{"formula": "a-InGaO (In:Ga = 1:1)", "case": "O atom (neighbours In at 2.09 Å (which has 5 O), In at 2.10 Å (6 O), In at 2.16 Å (5 O)), non-defective cell, melt-quench realization 5, spectrum broadened by 1 eV, photon energies calibrated using the experimental ZnO peak", "xc": "r²SCAN with half a core hole", "remark": "such values missed their lab check; a learned potential made the glass", "onset of the O K-edge absorption (where the cross-section reaches 0.25 Mb) [eV]": 530.88, "centroid of the O K-edge absorption (over 528 to 548 eV) [eV]": 538.47, "peak energy of the O K-edge absorption (1st of 4 peaks) [eV]": 532.7, "peak energy of the O K-edge absorption (2nd of 4 peaks) [eV]": 536.2, "peak energy of the O K-edge absorption (3rd of 4 peaks) [eV]": 538.5, "peak energy of the O K-edge absorption (4th of 4 peaks) [eV]": 545.8}
{"formula": "amorphous In-Ga oxide (In:Ga = 3:1)", "case": "O atom (bonded to 4 In at 2.07 to 2.38 Å), defect-free, quenched sample 7", "xc": "r²SCAN with semicore states", "remark": "such values missed their lab check; a learned potential made the glass", "quadrupole coupling C_Q of ¹⁷O [MHz]": -3.87}
{"formula": "Ti4 cluster on Pt(111)", "case": "minimum-energy piled-up or vertical arrangement", "xc": "r²SCAN+rVV10", "shortest Ti-Ti distance within the cluster [Å]": 2.69, "shortest distance to a surface Pt atom [Å]": 2.43, "net Bader charge on the cluster [e]": 3.25, "net Hirshfeld spin moment on the cluster [μB]": 4.0, "adhesion energy against the free cluster frozen in this shape (positive if bound) [eV]": 14.96}
{"formula": "chlorine-passivated germanium (001) surface with 2×1 periodicity", "case": "neutral Pb atom on Ge's site, in-plane supercell area 1.28 nm²", "xc": "r²SCAN+rVV10", "mean length of the Pb atom's bonds to the host (in the sixth atomic layer) [Å]": 2.64, "mean length of the Pb atom's bonds to the host (in the ninth atomic layer) [Å]": 2.63}